formula & system & functional & remark & desorption energy E_des of the volatile product [eV] \\
\hline
α-quartz SiO₂(0001) with 9.7 × 10¹⁴ F atoms/cm² & etch step (*O)2SiF2 + HF(g) + NH3(g) → (*O)SiF3 + *OH + NH3(g) (HF breaking the Si-O back bond, with NH3 as the proton's relay), A_cell = 1.44 nm² & HSE06-D3(BJ)//r²SCAN+rVV10 with a ωB97M-V cluster correction & not checked against measurements; a better way to the gas may need less & 0.63 \\